First-principles data

* amorphous multicomponent oxide with In, Ga and Zn cations in a mole ratio of 1:3:6, H atom (of a hydroxyl; nearest O at 1.005 and 1.71 Å; its O has Ga at 1.92 Å (which has 4 O), Zn at 2.05 Å (4 O), Zn at 2.16 Å (4 O)) at an O vacancy holding two H (charge +2; as one H on metal and a hydroxyl; the missing O was bonded to 4 Zn; nearest metals Zn at 1.8 Å, Zn at 2.1 Å, Zn at 2.7 Å, Zn at 2.9 Å and Ga at 3.5 Å): r²SCAN (remark: such values missed their lab check, which had only other elements; a learned potential made the glass) NQCC C_Q for ²H 0.183 MHz, EFG asymmetry parameter η 0.01
* the reactant complex of the gas-phase protolysis W(CH3)4(OH)2 + H2O → W(CH3)3(OH)3 + CH4, singlet: ωB97X-D3(BJ) r(W–C) of the scissile bond 2.17 Å, tungsten-carbon bond order from Mayer analysis for the bond that the reaction breaks 1.01, r(H–O) of the scissile bond 0.97 Å, hydrogen-oxygen bond order from Mayer analysis for the bond that the reaction breaks 0.98, distance between the W and O atoms that become bonded in the reaction 4.26 Å, Mayer bond order for the tungsten–oxygen bond established in the course of the reaction 0.00
* low-cristobalite SiO2(101) (single-silanol coverage: 4.9 nm⁻²), band of the C-H stretch of CH2 bonded to two C (the higher in wavenumber of 2 such; one mode per cell) at the reacting site after the step Ru(chd)(CO)3 → Ru(chd)(CO)2* + CO (chd = 1,3-cyclohexadiene), 1.6 nm² cell: GGA-PBEsol (remark: the product may have lower forms) mean bond length ⟨r⟩ of the stretching bonds 1.104 Å
* wurtzite AlN in P63mc, Ca on Al's site next to Ca on Al's site, charge +1, spin 3/2, about C1 symmetry, nucleus: Al with 4 N at 1.85 to 1.90 Å, 3.54 Å from the atom with the most spin: PBEsol on HSE06 geometries (remark: the ground state is unsure; the isotropic part lacks core polarization) isotropic hyperfine parameter a for ²⁷Al -7.23 MHz, b(²⁷Al) = (A∥ − A_iso)/2 0.20 MHz
* HZO (HfZrO4) in Pc, Ga-Sc pair (Ga_Hf–Sc_Hf), polar orthorhombic phase, Hf and Zr in alternate (001) planes, charge -1, spin 1/2, about C1 symmetry, nucleus: Zr with 7 O at 2.02 to 2.34 Å, 2.34 Å from the atom with the most spin: HSE (remark: this charge is never the stable one; the isotropic part lacks core polarization) ⁹¹Zr anisotropic hyperfine coupling constant b (A∥ = a + 2b) -0.34 MHz
* ceria (CeO2) in Fm-3m, interstitial P, with the pure elements as reservoirs: r²SCAN with HSE06 band edges (remark: a lower state may be missing; an unsure finite-size correction; not checked against measurements) E_form (EF at midgap) -1.22 eV, stable charge state q at midgap EF 5 e
* Ca on Ga's site with added H near the interface of Si3N4 on the polar faces of GaN, 3.0 Å into the GaN from interface 1, the Ga face, (0001), of GaN against Si3N4: HSE (remark: one site in one model; its depth differs with its charge; not checked against measurements) energy required to remove the H atom to a free neutral atom at fixed defect charge 0 4.64 eV, binding energy with respect to free atomic hydrogen (positive if favorable) for a Fermi level at the GaN valence band edge 4.64 eV, hydrogen binding energy referenced to the isolated atom (Fermi energy at the center of the GaN bandgap, positive if favorable) 3.72 eV, energy cost of removing the bound H as a free atom with EF at the conduction band edge of GaN 2.11 eV
* CF3C(O)CC(CF)O* → CC(O)CC(CF3)O* + F* on Al/Cu-terminated θ-CuAl2(101): harmonic transition-state theory on optB88-vdW//rev-vdW-DF2 (remark: the same calculation in rev-vdW-DF2 missed its lab check on barriers) lg(k_fwd/s⁻¹) at 200 °C 10.6, lg(k_fwd/s⁻¹) at 300 °C 11.1, lg(k_fwd/s⁻¹) at 400 °C 11.4, log10 kb (s⁻¹ per site, unit coverages) at 300 °C -8.7
* HI adsorbed on Ir(111) precovered with 2.5 Me-amd per nm², 1.61 nm² cell, Me-amd: N,N'-dimethylacetamidinate: rev-vdW-DF2 (remark: this method missed its lab check on clean surfaces; an adsorbed state may be short-lived; the clean surface's cell may differ in width; it binds differently on the clean surface) weakening of adsorption relative to the clean surface (positive if weaker) 0.08 eV
* cleavage of AlCl3* into AlCl2* and Cl* on NiAl(110) with Al/Ni termination and 3.0 preadsorbed EtCp per nm², 1.64 nm² cell: optB88-vdW//rev-vdW-DF2 (remark: the same calculation in rev-vdW-DF2 missed its lab check on clean surfaces' barriers) activation energy from the adsorbed reactant 0.52 eV
* TiAl3 in I4/mmm, Nb migration by the vacancy mechanism, starting from Nb on Al's site and a vacancy of Al, whose lowest pair has Nb moved to Ti's site, rich limits set by the pure elements or spontaneous vacancies, ignoring other compounds: RPBE on r²SCAN geometries (remark: the same calculation in r2SCAN missed its lab check; diffusion in real samples may be far faster) Ea for diffusion, equilibrium cv, Ti-rich 2.73 eV, Ea for diffusion, equilibrium cv, Al-rich 3.25 eV
* m-HfO2(-111) surface with mixed hydroxylation, 2.3 bridging and 2.3 terminal OH per nm², reaction O-Ta(NMe2)4* + H2O → O-Ta(NMe2)3(OH)* + HNMe2 (co-reactant's ligand exchange; following O-H* + Ta(NMe2)5 → O-Ta(NMe2)4* + HNMe2; the grafted Ta is bonded to one O and one OH of the surface), 1.31 nm² cell: r²SCAN+rVV10 zero-point energy correction to the activation energy from the adsorbed state -0.05 eV, ZPE contribution to the saddle-point energy relative to the separated reactants 0.07 eV, zero-point vibrational contribution to ΔE_ads in the pre-reaction state 0.11 eV, ZPE(separated products) − ZPE(separated reactants) 0.07 eV